Relaxed structures from a DFT study of Ni(tmeda)Cl2 adsorbed on Ni/Si-terminated NiSi(111) precovered with 7.8 Ni per nm²

They can include metastable forms and reference structures, such as a clean host or a free molecule. Learned potentials proposed many of the starting structures, and made any amorphous part.

A slab (C6Cl2H16N2Ni69Si64), relaxed in rev-vdW-DF2 with the first 68 atoms held:
159
Lattice="12.7812 0 0 -2.3901 12.0786 0 0 0 27.5" pbc="T T F"
Si 12.391 1.375 6
Si 5.402 4.395 6
Si 11.195 7.415 6
Si 4.207 10.434 6
Ni 7.761 0.351 6.214
Ni 0.773 3.371 6.214
Ni 6.566 6.391 6.214
Ni -0.422 9.41 6.214
Si 2.795 2.331 6.349
Si 8.588 5.351 6.349
Si 1.6 8.37 6.349
Si 7.393 11.39 6.349
Si 8.068 2.721 6.425
Si 1.08 5.741 6.425
Si 6.873 8.76 6.425
Si -0.115 11.78 6.425
Ni 10.09 1.681 6.56
Ni 3.102 4.701 6.56
Ni 8.895 7.721 6.56
Ni 1.907 10.74 6.56
Si 5.46 0.657 6.774
Si 11.253 3.677 6.774
Si 4.265 6.697 6.774
Si 10.058 9.716 6.774
Ni 4.741 2.824 7.511
Ni 10.534 5.844 7.511
Ni 3.546 8.863 7.511
Ni 9.339 11.883 7.511
Ni 1.213 1.257 7.78
Ni 7.007 4.277 7.78
Ni 0.018 7.296 7.78
Ni 5.811 10.316 7.78
Si 7.483 0.404 8.517
Si 0.494 3.424 8.517
Si 6.288 6.443 8.517
Si -0.701 9.463 8.517
Ni 8.646 2.4 8.731
Ni 1.658 5.42 8.731
Ni 7.451 8.439 8.731
Ni 0.463 11.459 8.731
Si 10.668 1.36 8.866
Si 3.16 1.75 8.942
Si 3.68 4.379 8.866
Si 8.953 4.77 8.942
Si 9.473 7.399 8.866
Si 1.965 7.789 8.942
Si 2.485 10.419 8.866
Si 7.758 10.809 8.942
Ni 5.182 0.71 9.077
Ni 10.975 3.73 9.077
Ni 3.987 6.749 9.077
Ni 9.78 9.769 9.077
Si 6.345 2.706 9.291
Si -0.643 5.725 9.291
Si 5.15 8.745 9.291
Si -1.838 11.765 9.291
Ni -0.167 1.853 10.028
Ni 5.627 4.873 10.028
Ni -1.362 7.892 10.028
Ni 4.432 10.912 10.028
Ni 9.087 0.286 10.296
Ni 2.099 3.305 10.296
Ni 7.892 6.325 10.296
Ni 0.903 9.345 10.296
Si 8.368 2.453 11.033
Si 1.38 5.472 11.033
Si 7.173 8.492 11.033
Si 0.185 11.512 11.033
Ni 3.719 1.451 11.285
Ni 9.519 4.463 11.284
Ni 2.527 7.486 11.298
Ni 8.317 10.507 11.295
Si 5.75 0.35 11.409
Si 11.062 0.759 11.416
Si 11.551 3.36 11.409
Si 4.057 3.797 11.45
Si 4.561 6.388 11.411
Si 9.869 6.793 11.411
Si 10.349 9.406 11.402
Si 2.879 9.816 11.417
Ni 6.079 2.737 11.602
Ni -0.899 5.747 11.596
Ni 4.898 8.778 11.603
Ni -2.095 11.792 11.61
Si 1.393 1.764 11.809
Si 7.184 4.782 11.828
Si 0.202 7.799 11.824
Si 5.982 10.832 11.825
Ni 7.669 0.939 12.547
Ni 6.498 6.962 12.546
Ni -0.507 9.98 12.537
Ni 0.688 3.972 12.576
Ni 9.921 2.201 12.661
Ni 2.92 5.266 12.742
Ni 8.732 8.237 12.658
Ni 1.736 11.263 12.656
Ni 11.57 0.396 13.649
Ni 5.349 1.053 13.61
Si 3.18 1.524 13.595
Ni 11.168 4.082 13.597
Si 9.016 4.571 13.584
Ni 10.413 6.444 13.644
Ni 4.196 7.161 13.571
Si 2.014 7.546 13.63
Ni 9.948 10.134 13.583
Si 7.778 10.605 13.6
Ni 4.585 3.413 13.678
Ni 3.398 9.477 13.653
Ni 0.924 1.842 14.015
Ni -0.226 7.854 14.047
Si 6.849 2.645 14.083
Ni 6.802 4.838 14.074
Si -0.104 5.665 14.088
Si 5.69 8.729 14.097
Ni 5.538 10.914 14.05
Si -1.328 11.731 14.081
Si 2.334 3.71 14.333
Si 1.176 9.747 14.344
Si 9.339 0.704 14.387
Si 8.196 6.737 14.387
Si 4.59 5.351 14.774
Si 10.295 8.339 14.85
Si 11.422 2.27 14.853
Si 3.28 11.344 14.91
Ni 9.063 2.84 14.955
Ni 7.927 8.872 14.963
Ni 0.908 11.869 14.963
Ni 2.232 5.853 15.095
Ni 6.148 6.92 15.245
Ni -0.882 9.91 15.216
Ni 7.283 0.854 15.275
Ni 0.286 3.835 15.327
H 10.5 4.751 17.003
H 10.356 6.524 16.985
H 0.175 8.94 17.06
Cl 2.205 6.321 17.299
Cl 0.33 3.871 17.542
C 10.222 5.627 17.602
H 9.16 5.552 17.901
H 1.725 8.799 17.924
Ni 0.18 5.977 18.132
H 10.997 8.352 18.056
C 0.647 8.938 18.057
H 0.448 9.905 18.552
N 11.088 5.694 18.809
N 0.079 7.834 18.866
H 11.018 3.589 19.013
C -1.372 8.107 19.048
C 10.853 4.479 19.627
C 10.738 6.888 19.628
H 9.642 7.018 19.663
H -1.518 8.991 19.698
H 9.813 4.482 20
H 1.861 7.615 19.965
C 0.797 7.788 20.164
H 11.55 4.466 20.475
H 11.082 6.703 20.655
H 0.673 8.748 20.699
H 0.421 6.969 20.79

A slab (C6Cl2H16N2Ni69Si64, net moment 0.6 μB), relaxed in rev-vdW-DF2 with the first 68 atoms held:
159
Lattice="12.7812 0 0 -2.3901 12.0786 0 0 0 27.5" pbc="T T F"
Si 12.391 1.375 6
Si 5.402 4.395 6
Si 11.195 7.415 6
Si 4.207 10.434 6
Ni 7.761 0.351 6.214
Ni 0.773 3.371 6.214
Ni 6.566 6.391 6.214
Ni -0.422 9.41 6.214
Si 2.795 2.331 6.349
Si 8.588 5.351 6.349
Si 1.6 8.37 6.349
Si 7.393 11.39 6.349
Si 8.068 2.721 6.425
Si 1.08 5.741 6.425
Si 6.873 8.76 6.425
Si -0.115 11.78 6.425
Ni 10.09 1.681 6.56
Ni 3.102 4.701 6.56
Ni 8.895 7.721 6.56
Ni 1.907 10.74 6.56
Si 5.46 0.657 6.774
Si 11.253 3.677 6.774
Si 4.265 6.697 6.774
Si 10.058 9.716 6.774
Ni 4.741 2.824 7.511
Ni 10.534 5.844 7.511
Ni 3.546 8.863 7.511
Ni 9.339 11.883 7.511
Ni 1.213 1.257 7.78
Ni 7.007 4.277 7.78
Ni 0.018 7.296 7.78
Ni 5.811 10.316 7.78
Si 7.483 0.404 8.517
Si 0.494 3.424 8.517
Si 6.288 6.443 8.517
Si -0.701 9.463 8.517
Ni 8.646 2.4 8.731
Ni 1.658 5.42 8.731
Ni 7.451 8.439 8.731
Ni 0.463 11.459 8.731
Si 10.668 1.36 8.866
Si 3.16 1.75 8.942
Si 3.68 4.379 8.866
Si 8.953 4.77 8.942
Si 9.473 7.399 8.866
Si 1.965 7.789 8.942
Si 2.485 10.419 8.866
Si 7.758 10.809 8.942
Ni 5.182 0.71 9.077
Ni 10.975 3.73 9.077
Ni 3.987 6.749 9.077
Ni 9.78 9.769 9.077
Si 6.345 2.706 9.291
Si -0.643 5.725 9.291
Si 5.15 8.745 9.291
Si -1.838 11.765 9.291
Ni -0.167 1.853 10.028
Ni 5.627 4.873 10.028
Ni -1.362 7.892 10.028
Ni 4.432 10.912 10.028
Ni 9.087 0.286 10.296
Ni 2.099 3.305 10.296
Ni 7.892 6.325 10.296
Ni 0.903 9.345 10.296
Si 8.368 2.453 11.033
Si 1.38 5.472 11.033
Si 7.173 8.492 11.033
Si 0.185 11.512 11.033
Ni 3.725 1.438 11.278
Ni 9.52 4.462 11.284
Ni 2.52 7.488 11.288
Ni 8.31 10.511 11.297
Si 5.762 0.341 11.414
Si 11.055 0.765 11.426
Si 11.561 3.371 11.408
Si 4.084 3.764 11.422
Si 4.555 6.392 11.399
Si 9.869 6.791 11.416
Si 10.331 9.4 11.405
Si 2.852 9.837 11.452
Ni 6.097 2.725 11.594
Ni -0.895 5.754 11.607
Ni 4.878 8.788 11.611
Ni -2.101 11.793 11.602
Si 1.399 1.763 11.816
Si 7.178 4.785 11.83
Si 0.192 7.808 11.829
Si 5.979 10.833 11.83
Ni 0.707 3.954 12.548
Ni 6.478 6.966 12.544
Ni -0.53 9.989 12.533
Ni 7.695 0.952 12.561
Ni 9.924 2.223 12.676
Ni 2.952 5.208 12.658
Ni 8.722 8.225 12.66
Ni 1.703 11.308 12.728
Ni 5.441 1.022 13.61
Si 3.245 1.5 13.6
Ni 11.173 4.105 13.587
Si 9.008 4.585 13.581
Ni 4.142 7.144 13.568
Si 1.994 7.629 13.602
Ni 9.919 10.133 13.588
Si 7.758 10.643 13.611
Ni 11.571 0.422 13.66
Ni 4.638 3.385 13.658
Ni 10.4 6.459 13.657
Ni 3.383 9.535 13.7
Ni 0.968 1.831 14.022
Si 5.647 8.755 14.039
Si -1.334 11.721 14.044
Si 6.904 2.624 14.119
Ni 6.779 4.827 14.067
Si -0.114 5.697 14.083
Ni -0.245 7.893 14.062
Ni 5.517 10.971 14.068
Si 9.329 0.746 14.393
Si 2.415 3.688 14.383
Si 8.172 6.732 14.409
Si 1.126 9.783 14.373
Si 4.504 5.317 14.806
Si 11.501 2.312 14.87
Ni 2.109 5.846 14.917
Si 10.255 8.34 14.875
Ni 7.871 8.877 14.932
Ni 9.141 2.888 14.985
Si 3.32 11.38 15.03
Ni 0.917 11.907 15.088
Ni 0.345 3.876 15.224
Ni 6.087 6.917 15.183
Ni -0.93 9.93 15.244
Ni 7.335 0.911 15.504
H 3.389 8.572 16.31
H 5.295 9.94 16.611
Cl 3.541 1.206 16.822
Ni 2.572 11.556 17.204
H 1.98 8.653 17.388
C 3.076 8.662 17.358
Cl 6.816 1.131 17.656
C 5.084 9.933 17.687
H 3.477 7.797 17.921
N 3.618 9.928 17.912
H 5.529 9.022 18.128
H 5.523 10.83 18.137
H -0.254 10.308 18.223
H -0.484 12.054 18.485
C -0.071 11.138 18.921
N 1.38 11.3 19.123
H 1.396 9.214 19.337
C 3.41 9.975 19.387
H 3.637 1.292 19.488
C 1.944 10.082 19.729
H 3.852 9.069 19.844
H 3.965 10.847 19.764
H -0.58 10.926 19.882
C 4.025 0.393 19.981
H 5.104 0.529 20.13
H 1.806 10.081 20.829
H 3.531 0.27 20.964

A slab (C6Cl2H16N2Ni69Si64), relaxed in rev-vdW-DF2 with the first 68 atoms held:
159
Lattice="12.7812 0 0 -2.3901 12.0786 0 0 0 27.5" pbc="T T F"
Si 12.391 1.375 6
Si 5.402 4.395 6
Si 11.195 7.415 6
Si 4.207 10.434 6
Ni 7.761 0.351 6.214
Ni 0.773 3.371 6.214
Ni 6.566 6.391 6.214
Ni -0.422 9.41 6.214
Si 2.795 2.331 6.349
Si 8.588 5.351 6.349
Si 1.6 8.37 6.349
Si 7.393 11.39 6.349
Si 8.068 2.721 6.425
Si 1.08 5.741 6.425
Si 6.873 8.76 6.425
Si -0.115 11.78 6.425
Ni 10.09 1.681 6.56
Ni 3.102 4.701 6.56
Ni 8.895 7.721 6.56
Ni 1.907 10.74 6.56
Si 5.46 0.657 6.774
Si 11.253 3.677 6.774
Si 4.265 6.697 6.774
Si 10.058 9.716 6.774
Ni 4.741 2.824 7.511
Ni 10.534 5.844 7.511
Ni 3.546 8.863 7.511
Ni 9.339 11.883 7.511
Ni 1.213 1.257 7.78
Ni 7.007 4.277 7.78
Ni 0.018 7.296 7.78
Ni 5.811 10.316 7.78
Si 7.483 0.404 8.517
Si 0.494 3.424 8.517
Si 6.288 6.443 8.517
Si -0.701 9.463 8.517
Ni 8.646 2.4 8.731
Ni 1.658 5.42 8.731
Ni 7.451 8.439 8.731
Ni 0.463 11.459 8.731
Si 10.668 1.36 8.866
Si 3.16 1.75 8.942
Si 3.68 4.379 8.866
Si 8.953 4.77 8.942
Si 9.473 7.399 8.866
Si 1.965 7.789 8.942
Si 2.485 10.419 8.866
Si 7.758 10.809 8.942
Ni 5.182 0.71 9.077
Ni 10.975 3.73 9.077
Ni 3.987 6.749 9.077
Ni 9.78 9.769 9.077
Si 6.345 2.706 9.291
Si -0.643 5.725 9.291
Si 5.15 8.745 9.291
Si -1.838 11.765 9.291
Ni -0.167 1.853 10.028
Ni 5.627 4.873 10.028
Ni -1.362 7.892 10.028
Ni 4.432 10.912 10.028
Ni 9.087 0.286 10.296
Ni 2.099 3.305 10.296
Ni 7.892 6.325 10.296
Ni 0.903 9.345 10.296
Si 8.368 2.453 11.033
Si 1.38 5.472 11.033
Si 7.173 8.492 11.033
Si 0.185 11.512 11.033
Ni 3.722 1.446 11.281
Ni 9.505 4.465 11.28
Ni 2.531 7.483 11.313
Ni 8.326 10.504 11.277
Si 5.759 0.353 11.411
Si 11.059 0.756 11.427
Si 11.527 3.356 11.396
Si 4.06 3.798 11.434
Si 4.575 6.388 11.433
Si 9.861 6.801 11.41
Si 10.373 9.417 11.405
Si 2.882 9.813 11.413
Ni 6.081 2.739 11.611
Ni -0.911 5.745 11.579
Ni 4.9 8.769 11.601
Ni -2.092 11.791 11.604
Si 1.395 1.756 11.819
Si 7.163 4.793 11.845
Si 0.202 7.807 11.831
Si 5.987 10.83 11.821
Ni 0.673 3.95 12.528
Ni 7.679 0.935 12.556
Ni 6.499 6.994 12.59
Ni -0.483 9.989 12.552
Ni 9.916 2.204 12.685
Ni 2.911 5.271 12.713
Ni 8.743 8.268 12.654
Ni 1.757 11.258 12.669
Ni 5.36 1.093 13.596
Si 3.196 1.513 13.591
Ni 11.148 4.082 13.585
Si 8.992 4.586 13.578
Ni 10.408 6.458 13.638
Si 2.039 7.532 13.644
Ni 3.423 9.433 13.641
Ni 9.985 10.136 13.596
Si 7.819 10.623 13.575
Ni 11.605 0.419 13.661
Ni 4.577 3.464 13.664
Ni 4.216 7.069 13.661
Si -0.129 5.678 13.944
Ni 5.581 10.886 14.046
Ni 0.937 1.86 14.051
Si 6.817 2.719 14.128
Ni 6.775 4.914 14.111
Ni -0.203 7.864 14.06
Si 5.693 8.701 14.085
Si -1.303 11.736 14.092
Si 2.324 3.693 14.237
Si 9.386 0.687 14.4
Si 8.211 6.783 14.364
Si 1.211 9.727 14.396
Si 3.314 11.34 14.835
Si 11.509 2.311 14.873
Si 10.322 8.339 14.879
Ni 9.092 2.842 14.953
Si 4.518 5.306 14.987
Ni 7.975 8.919 14.961
Ni 0.924 11.862 14.957
Ni 2.106 5.791 15.073
Ni 7.303 0.857 15.185
Ni -0.854 9.918 15.245
Ni 0.325 3.945 15.319
Ni 6.21 6.977 15.369
H 9.288 4.133 16.455
Ni 5.923 4.858 16.621
H 4.874 1.93 16.698
H 3.381 2.894 16.892
Cl 1.054 5.249 17.014
H 8.36 2.707 17.126
H 8.947 6.293 17.237
C 4.256 2.486 17.415
C 8.81 3.684 17.359
Cl 5.539 7.089 17.466
N 7.802 4.631 17.86
N 5.04 3.597 18.001
H 9.626 3.531 18.092
H 3.906 1.801 18.211
H 6.616 2.223 18.172
C 8.508 5.894 18.162
H 3.319 4.786 18.304
H 7.803 6.632 18.558
C 6.168 3.026 18.779
C 4.139 4.364 18.896
H 9.32 5.714 18.892
C 7.199 4.089 19.101
H 4.677 5.189 19.374
H 6.73 4.928 19.635
H 5.79 2.562 19.711
H 3.722 3.691 19.67
H 7.982 3.673 19.765

A slab (C6Cl2H16N2Ni69Si64, net moment 1 μB), relaxed in rev-vdW-DF2 with the first 68 atoms held:
159
Lattice="12.7812 0 0 -2.3901 12.0786 0 0 0 27.5" pbc="T T F"
Si 12.391 1.375 6
Si 5.402 4.395 6
Si 11.195 7.415 6
Si 4.207 10.434 6
Ni 7.761 0.351 6.214
Ni 0.773 3.371 6.214
Ni 6.566 6.391 6.214
Ni -0.422 9.41 6.214
Si 2.795 2.331 6.349
Si 8.588 5.351 6.349
Si 1.6 8.37 6.349
Si 7.393 11.39 6.349
Si 8.068 2.721 6.425
Si 1.08 5.741 6.425
Si 6.873 8.76 6.425
Si -0.115 11.78 6.425
Ni 10.09 1.681 6.56
Ni 3.102 4.701 6.56
Ni 8.895 7.721 6.56
Ni 1.907 10.74 6.56
Si 5.46 0.657 6.774
Si 11.253 3.677 6.774
Si 4.265 6.697 6.774
Si 10.058 9.716 6.774
Ni 4.741 2.824 7.511
Ni 10.534 5.844 7.511
Ni 3.546 8.863 7.511
Ni 9.339 11.883 7.511
Ni 1.213 1.257 7.78
Ni 7.007 4.277 7.78
Ni 0.018 7.296 7.78
Ni 5.811 10.316 7.78
Si 7.483 0.404 8.517
Si 0.494 3.424 8.517
Si 6.288 6.443 8.517
Si -0.701 9.463 8.517
Ni 8.646 2.4 8.731
Ni 1.658 5.42 8.731
Ni 7.451 8.439 8.731
Ni 0.463 11.459 8.731
Si 10.668 1.36 8.866
Si 3.16 1.75 8.942
Si 3.68 4.379 8.866
Si 8.953 4.77 8.942
Si 9.473 7.399 8.866
Si 1.965 7.789 8.942
Si 2.485 10.419 8.866
Si 7.758 10.809 8.942
Ni 5.182 0.71 9.077
Ni 10.975 3.73 9.077
Ni 3.987 6.749 9.077
Ni 9.78 9.769 9.077
Si 6.345 2.706 9.291
Si -0.643 5.725 9.291
Si 5.15 8.745 9.291
Si -1.838 11.765 9.291
Ni -0.167 1.853 10.028
Ni 5.627 4.873 10.028
Ni -1.362 7.892 10.028
Ni 4.432 10.912 10.028
Ni 9.087 0.286 10.296
Ni 2.099 3.305 10.296
Ni 7.892 6.325 10.296
Ni 0.903 9.345 10.296
Si 8.368 2.453 11.033
Si 1.38 5.472 11.033
Si 7.173 8.492 11.033
Si 0.185 11.512 11.033
Ni 3.721 1.444 11.306
Ni 9.518 4.465 11.287
Ni 2.524 7.484 11.28
Ni 8.313 10.508 11.283
Si 5.753 0.338 11.423
Si 11.059 0.763 11.417
Si 11.562 3.375 11.408
Si 4.08 3.767 11.42
Si 4.558 6.389 11.408
Si 9.868 6.793 11.42
Si 10.328 9.395 11.401
Si 2.857 9.835 11.452
Ni 6.093 2.722 11.597
Ni -0.896 5.755 11.611
Ni 4.878 8.782 11.611
Ni -2.1 11.791 11.595
Si 1.405 1.765 11.832
Si 7.177 4.788 11.829
Si 0.198 7.803 11.819
Si 5.984 10.824 11.824
Ni 0.708 3.949 12.55
Ni -0.53 9.986 12.517
Ni 7.689 0.941 12.554
Ni 6.479 6.971 12.552
Ni 9.927 2.225 12.659
Ni 2.951 5.208 12.667
Ni 8.722 8.234 12.664
Ni 1.699 11.308 12.725
Ni 11.589 0.422 13.645
Ni 5.434 0.998 13.643
Ni 4.627 3.375 13.65
Ni 11.169 4.101 13.594
Si 9.005 4.588 13.588
Ni 4.151 7.134 13.589
Si 1.997 7.586 13.59
Ni 9.937 10.13 13.59
Si 7.788 10.632 13.59
Si 3.245 1.475 13.658
Ni 10.396 6.459 13.663
Ni 3.387 9.525 13.705
Ni -0.258 7.88 14.045
Si -1.312 11.724 14.015
Ni 0.988 1.826 14.05
Si 6.905 2.632 14.052
Ni 6.77 4.832 14.064
Si -0.112 5.688 14.089
Si 5.64 8.744 14.083
Ni 5.568 10.963 14.065
Si 1.115 9.749 14.279
Si 9.361 0.742 14.356
Si 2.411 3.682 14.396
Si 8.162 6.737 14.404
Si 4.505 5.3 14.824
Si 11.507 2.305 14.868
Ni 2.115 5.832 14.938
Si 10.26 8.345 14.885
Ni 7.864 8.881 14.941
Ni 9.138 2.87 14.966
Si 3.451 11.348 15.048
Ni 1.052 11.844 15.116
Ni 0.34 3.872 15.237
Ni 6.087 6.906 15.213
Ni -0.905 9.938 15.221
Ni 7.363 0.935 15.462
H 2.782 8.54 16.414
H 6.61 10.348 16.896
H 1.338 9.321 17.133
H 9.266 0.005 17.192
Cl 3.628 0.091 17.3
H 4.878 8.812 17.318
Cl 6.603 1.724 17.388
C 2.281 8.805 17.354
Ni 3.597 11.582 17.387
C 6.762 11.106 17.68
H 2.067 7.877 17.917
N 3.159 9.691 18.143
H 7.692 10.867 18.235
C 4.456 8.988 18.323
N 5.607 11.139 18.591
H 4.281 7.997 18.787
H 8.444 1.028 19.195
C 5.402 9.799 19.177
H 6.365 9.263 19.281
H 1.479 10.299 19.255
C 2.494 9.937 19.448
C 8.257 0.05 19.651
H 2.449 9.001 20.035
H 3.027 10.703 20.024
H 4.995 9.916 20.191
H 7.381 0.135 20.309
H 6.747 11.833 20.255
